Simulation summary

The band of the Ru-C stretch of CH bonded to two C and Ru (the higher in wavenumber of 2 such; 2 modes per cell) at the reacting site before the step O-H* + O-Ru(EtCp)* → (O)2Ru* + EtCpH (earlier: Ru(EtCp)(dmpd) binds at O-H and loses dmpd as Hdmpd; dmpd = 2,4-dimethylpentadienyl) on amorphous SiO2 with 4.1 OH/nm² (in-plane cell area of 1.5 nm²) was studied in r²SCAN+rVV10 (remark: one small patch, and a learned potential made the glass), where its average length of the bonds undergoing the stretching vibration equals 2.096 Å and its axial component of the bond's Cartesian interatomic force constant equals 9.5 eV/Å².
Within GGA-PBEsol, the band of the O-H stretch of hydrogen-bonded OH bonded to two Al (the lower in wavenumber of 2 such; one mode per cell) at the reacting site after the step O-H* + (O)2MoF4* → (O)3MoF3* + HF (earlier: MoF6 binds at O-H and loses F as HF, then the grafted group loses F as HF to another O-H) on hydroxylated α-Al2O3(0001), with 15.3 bridging OH per nm² (1.4 nm² cell) (remark: the product may have lower forms) is found to have an average length of the bonds undergoing the stretching vibration of 0.990 Å.
Within rev-vdW-DF2, the band of the C-H stretch of CH3 bonded to N (the lower in wavenumber of 2 such; one mode per cell) at the reacting site after the step SiMe3(NMe2) → SiMe3* + NMe2* on bare buckled-dimer Ge(100)-p(2×2) surface (in-plane cell area of 1.3 nm²) (remark: the product may have lower forms) is found to have an average length of the bonds undergoing the stretching vibration of 1.115 Å.
The band of the Ru-O stretch of O bonded to C and Ru (2 modes per cell) at the reacting site after the step W(CO)6 → W(CO)5* + CO* on clean Ru(0001) (in-plane cell area of 1.0 nm²) was studied in r²SCAN+rVV10 (remark: the product may have lower forms), where its average length of the bonds undergoing the stretching vibration equals 2.207 Å, its axial component of the bond's Cartesian interatomic force constant equals 5.1 eV/Å² and its portion of the band attributable to the stated motion equals 41 %.
Within r²SCAN+rVV10, the band of the O-H stretch of hydrogen-bonded OH bonded to In and Zn (one mode per cell) at the reacting site before the step O-H* + AlMe3 → O-AlMe2* + CH4 on amorphous InGaZnO4 with 6.9 OH/nm² (in-plane cell area of 1.2 nm²) (remark: one small patch, and a learned potential made the glass) is found to have an average length of the bonds undergoing the stretching vibration of 0.968 Å, an axial component of the bond's Cartesian interatomic force constant of 47.0 eV/Å² and a H-bond length d(H···O) of 2.15 Å.
The band of the antisymmetric Rh-O stretch of O bonded to three Rh (4 modes per cell) at the reacting site after the step O2 → O* + O* (O2 dissociates at its O-O bond) on clean Rh(111) (in-plane cell area of 1.0 nm²) was studied in r²SCAN+rVV10 (remark: the product may have lower forms), where its average length of the bonds undergoing the stretching vibration equals 1.981 Å and its axial component of the bond's Cartesian interatomic force constant equals 8.8 eV/Å².
The band of the antisymmetric Hf-O stretch of O bonded to three Hf (mixed with the bend of OH bonded to three Hf; antisymmetric Hf-O stretch of OH bonded to two Hf; the 2nd highest in wavenumber of 3 such; one mode per cell) at the reacting site after the step O-H* + HfCl4 → O-HfCl3* + HCl on hydroxylated monoclinic HfO2(001) (bridging OH density 7.6 nm⁻²) (in-plane cell area of 1.1 nm²) was studied in r²SCAN+rVV10 (remark: the product may have lower forms), where its average length of the bonds undergoing the stretching vibration equals 2.043 Å and its axial component of the bond's Cartesian interatomic force constant equals 9.8 eV/Å².
The band of the Mo-O stretch of O bonded to Mo (one mode per cell) at the reacting site after the step O-H* + O-MoO2Cl* → (O)2MoO2* + HCl (earlier: MoO2Cl2 binds at O-H and loses Cl as HCl) on Si(100)-(2×1) with 0.5 ML OH and 0.5 ML H (one of each on every dimer, OH all on one side of the row) (in-plane cell area of 1.2 nm²) was studied in GGA-PBEsol (remark: the product may have lower forms), where its average length of the bonds undergoing the stretching vibration equals 1.690 Å.
The band of the symmetric C-H stretch of CH3 bonded to N (the higher in wavenumber of 2 such; one mode per cell) at the reacting site after the step N-H* + Hf(NMe2)4 → N-Hf(NMe2)3* + HNMe2 on amorphous Si3N4 surface carrying 4.3 × 10¹⁴ NH2/cm² and 4.3 × 10¹⁴ NH/cm² (in-plane cell area of 1.2 nm²) was studied in rev-vdW-DF2 (remark: one small patch, and a learned potential made the glass; the product may have lower forms), where its average length of the bonds undergoing the stretching vibration equals 1.107 Å.
Within GGA-PBEsol, the band of the symmetric Cu-Cl stretch of Cl bonded to two Cu (one mode per cell) at the reacting site after the step MoO2Cl2 → MoO2Cl* + Cl* on clean Cu(110) (in-plane cell area of 1.1 nm²) (remark: the product may have lower forms) is found to have an average length of the bonds undergoing the stretching vibration of 2.219 Å.
The band of the symmetric Pt-O stretch of O bonded to three Pt (one mode per cell) at the reacting site after the step MoO2Cl2 → MoOCl2* + O* on clean Pt(111) (in-plane cell area of 1.1 nm²) was studied in GGA-PBEsol (remark: the product may have lower forms), where its average length of the bonds undergoing the stretching vibration equals 2.033 Å.
The band of the symmetric N-C stretch of CH3 bonded to N (one mode per cell) at the reacting site before the step NMe2* + H* → HNMe2 (earlier: HNMe2 dissociates at a bond to H) on clean Ir(111) (in-plane cell area of 1.0 nm²) was studied in r²SCAN+rVV10, where its average length of the bonds undergoing the stretching vibration equals 1.470 Å and its axial component of the bond's Cartesian interatomic force constant equals 17.5 eV/Å².